When FeCo8 [I4/mmm] is calculated with r2SCAN, the elongation of the equilibrium crystal habit is 1.04, the flatness of the equilibrium crystal habit is 1, the surface area fraction of the dominant form on the equilibrium crystal shape is 43 %, the average surface energy of the equilibrium crystal shape is 2.528 J m-2, the formation energy E_f of 5 nm NPs is 0.211 eV atom⁻¹ and the equilibrium morphology sphericity is 0.96.
When Ba3Al2N4 [Pnna] is calculated with r2SCAN, the B_0 is 84 GPa.
When CaMn(CO3)2 [R-3] is calculated with r2SCAN, the B_0 is 96 GPa.
When Tl in dilute solid solution in ScTi9N9 [P-1] is calculated with r2SCAN, the solution energy of Tl is 5.65 eV, the Tl dissolution enthalpy under solute-saturated conditions is 5.65 eV and the lattice volume change per dissolved thallium atom is 8.6 Å³.
When Cu3Mo2O8(OH)2 [P-1] is calculated with r²SCAN+U (remark: the magnetic order is undecided), the largest atom-resolved magnetic moment is 0.75 μ_B, the J_s is 0.17 T and the E(lowest non-FM order) − E(FM) is 0.0 meV per magnetic atom.
We ran PBEsol on CsCl-type IrAl (210) and found that its specific surface energy is 2.46 J m-2.
We ran PBEsol, at the ground state's structure on NaGdO2 [I4_1/amd] and found that its estimated energy separation from the Ce³⁺ 5d state to the conduction band minimum is -0.10 eV.
When GdGa [Cmcm] is calculated with r2SCAN, the elongation of the equilibrium crystal habit is 1.04, the flatness of the equilibrium crystal habit is 1.25, the surface area fraction of the dominant form on the equilibrium crystal shape is 47 %, the average surface energy of the equilibrium crystal shape is 1.039 J m-2, the formation energy E_f of 5 nm NPs is -0.493 eV atom⁻¹ and the equilibrium morphology sphericity is 0.90.